{"formula": "MnFe2Si", "sg": "Fm-3m", "case": "Pd substituting for Fe, 1 in 16", "xc": "PBEsol", "unit cell dimension a [Å]": 5.554, "mean distance between the dopant and its 8 nearest neighbours [Å]": 2.482, "atomic volume change ΔΩ/Ω_0 [%]": 1.884}